Calculated properties

Calculations on gas-phase ligand exchange between NbBr5 and Al(N(CH3)2)3 to form Nb(N(CH3)2)Br4 and Al(N(CH3)2)2Br with ωB97X-D3(BJ) yield a distance between the newly bonded Nb and N atoms in the first product of 1.88 Å, a MBO of the newly formed Nb–N bond in product 1 of 1.31, a q_Hirshfeld(Nb) in product 1 of 0.67 e, an Al–Br internuclear separation for the new bond in the second-listed product of 2.26 Å, a Mayer bond order of the new Al-Br bond in the second product of 1.12 and an Al Hirshfeld charge (product 2) of 0.54 e. Calculations on the vapor-phase conversion of Nb(CH3O)5 to Nb(N(CH3)2)(CH3O)4 by ligand exchange with SiH3N(CH3)2 (byproduct SiH3OCH3) with ωB97X-D3(BJ) yield a distance between the newly bonded Nb and N atoms in the first product of 1.97 Å, a MBO of the newly formed Nb–N bond in product 1 of 0.98, a q_Hirshfeld(Nb) in product 1 of 0.97 e, a Si–O internuclear separation for the new bond in the second-listed product of 1.65 Å, a Mayer bond order of the new Si-O bond in the second product of 1.13 and a Si Hirshfeld charge (product 2) of 0.38 e.